Computed values

We ran r2SCAN on double perovskite Sr₂CdWO₆ (P2₁/c) and found that its V/N is 13.7 Å^3/atom.